Compound & Symmetry & Case & Functional & Remark & Result \\
\hline
Al₂BP₂As & P3m1 & (112̄0) facet, t_film = 3.7 Å & TPSS & - & computed band gap 1.77 eV \\
K₅AuP₂ & R3̄m & (112̄0) facet, t_film = 11.1 Å & HSE06 & - & computed minimum direct band gap 0.657 eV \\
Sr₂CoO₂Br₂ & I4/mmm & P atom occupying an O lattice site, 1/10 substitution & r²SCAN+D3(BJ) & - & a-axis length 4.117 Å; c lattice constant 16.35 Å; doped-site bond distance d_avg, averaged over the 2 nearest neighbours 2.112 Å; lattice volume change on a per-atom basis 2.523 % \\
LaBrI₂ & P2₁/m & (010) facet, t_film = 11.4 Å & vdW-DF2 & doubtful: it includes the strain energy of another functional's geometry & surface energy σ 0.28 J m-2 \\
CoCr₂SSe₃ & P1 & neutral missing Se atom (site 2 of 3), supercell of 28 atoms & HSE06 & - & electronic density of states near the Fermi level (within about 0.4 eV) 0.130 states/eV per atom; spin polarization near the Fermi level -27.79 %; total magnetic moment per cell 2.165 Bohr magnetons; maximum atom-resolved spin moment 2.967 Bohr magnetons \\
Ca4Y3ScTe8 & R-3m & - & mBEEF & - & electronic density of states near the Fermi level (within about 0.4 eV) 0.482 states/eV per atom \\
Zr₈N₂O & C2/m & (010) facet, t_film = 3.8 Å & r2SCAN & - & electronic density of states near the Fermi level (within about 0.2 eV) 0.927 states/eV per atom \\
CeScSb & I4/mmm & - & HSE06 & - & total magnetic moment per atom 0.65 μ_B/atom \\
Ti₃Pd₃SiGe₂ & P6̄2m & - & PET-MAD-S 1.6 (machine-learned potential) & - & bulk modulus B0 159 GPa \\
Fe4Pt3Pd2 & C2/m & (001) surface, 23.0 Å film & PBEsol & - & work function Φ 4.93 eV \\
Cd₄HgTe₅ & Cm & (010) facet, t_film = 6.9 Å & WC & - & E_vac − E_VBM 5.20 eV \\
trigonal Li₂ZrF₆ & - & (101̄1) facet, t_film = 6.3 Å & HSE06 & - & computed minimum direct band gap 9.058 eV \\
FrCoF3 & P63/mmc & Cu substituting for Co, 1 in 6 & PBEsol & - & electronic density of states near the Fermi level (within about 0.4 eV) 0.584 states/eV per atom; spin polarization near the Fermi level -98.86 %; total magnetic moment per cell 16 Bohr magnetons \\
TiMo₁₁ & C2/m & Hf atom occupying a Mo lattice site (site 4 of 5), 1/33 substitution & r²SCAN+SOC & - & electronic density of states near the Fermi level (within about 0.4 eV) 0.537 states/eV per atom \\
Ti₆CuAl₅ & Cmmm & Hf atom occupying a Ti lattice site (next to 6 Al, 2 Cu and 4 Ti), 1/18 substitution & HSE12 & - & electronic density of states near the Fermi level (within about 0.4 eV) 0.555 states/eV per atom \\
Cu₅ZnO₈ & I4̄m2 & Cd atom occupying a Cu lattice site (4-fold site), 1/10 substitution & optB86b-vdW & doubtful: it includes the strain energy of another functional's geometry & ΔE_sub -0.62 eV \\